Simulation summary

isolated Pb atom on free-standing monolayer 1H-MoS2 with one Nb-for-Mo substitution, at the top of the penetration barrier by r2SCAN+rVV10 => shortest Pb-Nb distance 2.98 Å, energy cost of deforming the sheet 7.91 eV